DFT results

r²SCAN+rVV10 gives triclinic C34H31NO2 (No. 1) an electron mass 2° off the a-axis of 3.2 m0.

DFT-r2SCAN gives hexagonal Sc3RuIn3Si2 (No. 189) a ρλ along the worst axis of 38.5 ×10⁻¹⁶ Ω m².

DFT-r2SCAN gives Mg2Cu2Zn (Immm) an ε_2^inter(0.5 eV) of 38, an ε_2^inter(0.75 eV) of 66, an ε_2^inter(1 eV) of 30, an ε_2^inter(1.25 eV) of 13, an ε_2^inter(1.5 eV) of 11 and an ε_2^inter(2 eV) of 8.7.

DFT-r2SCAN gives triclinic Sc4Hf3O12 (No. 1) an energy separation between the two highest valence bands of 0.00 eV.